SiH₂Cl₂* dissociating to SiH₂Cl* + Cl* on Co/Si-terminated CoSi(100) at 1.3 iPr-amd/nm², 1.56 nm² cell, iPr-amd: N,N'-diisopropylacetamidinate; rev-vdW-DF2 (remark: this method missed its lab check on clean surfaces' barriers; the barrier may be too high, as the path starts above the reactants' lowest state); reverse activation barrier from the separately adsorbed products 0.97 eV; energy of the transition state relative to the gas-phase reactant -1.19 eV
reaction Si₃H₈* → SiH₃SiHSiH₃* + H* on Ni-terminated δ-Ni₂Si(100) (axes b < a < c) precovered with 2.9 CH₂CHCH₂ per nm², 1.05 nm² surface supercell; r2SCAN+rVV10//rev-vdW-DF2 (remark: the same calculation in rev-vdW-DF2 missed its lab check on clean surfaces' barriers; the layer rearranges into a higher form than its reference, and a lower one may exist; an adsorbate has partly split; an adsorbed state may be short-lived); reverse activation barrier from the separately adsorbed products 0.34 eV
reaction SiH3CH3* → CH3* + SiH3* on Si-terminated Mo3Si(110) precovered with 7.4 CH3 per nm², 1.35 nm² surface supercell; rev-vdW-DF2 (remark: this method missed its lab check on clean surfaces' barriers; the layer rearranges into a lower form than its reference; the layer has a lower arrangement that the search missed; the layer rearranges into a higher form than its reference, and a lower one may exist); reverse activation barrier from the separately adsorbed products 0.29 eV
the reaction SiH3Cl* → SiH3* + Cl* on Si-terminated tetragonal WSi2(112) precovered with 14.5 Si per nm², 1.24 nm² cell; RPBE//rev-vdW-DF2 (remark: the surface itself rearranges; the search may have missed a lower arrangement of the layer); reverse activation barrier from the separately adsorbed products 1.90 eV
elementary step CH₃CH₂OH* → CH₂CH₂OH* + H* over Mo(110) in the presence of 1.7 adsorbed PhEt molecules per nm², 1.75 nm² cell, PhEt: ethylbenzene; RPBE//rev-vdW-DF2 (remark: the search may have missed a lower arrangement of the layer); reverse activation barrier from the separately adsorbed products 1.08 eV
reaction SiH3CH3* → CH3* + SiH3* on Si-terminated IrSi(011) (axes b < a < c) precovered with 4.4 PF3 per nm², 1.57 nm² surface supercell; RPBE//rev-vdW-DF2 (remark: an adsorbed state may be short-lived); reverse activation barrier from the separately adsorbed products 2.36 eV
the reaction O2* → 2 O* on Ir(111) precovered with 2.5 Me-amd per nm², 1.61 nm² cell, Me-amd: N,N'-dimethylacetamidinate; rev-vdW-DF2 (remark: this method missed its lab check on clean surfaces' barriers); reverse activation barrier from the separately adsorbed products 2.18 eV
the reaction Ni(CO)4* → Ni(CO)3* + CO* on Al/Ni-terminated NiAl(110) precovered with 12.8 Al per nm², 0.94 nm² cell; optB88-vdW//rev-vdW-DF2 (remark: the same calculation in rev-vdW-DF2 missed its lab check on clean surfaces' barriers; the surface itself rearranges; the saddle has no imaginary mode on a rigid slab); reverse activation barrier from the separately adsorbed products 0.85 eV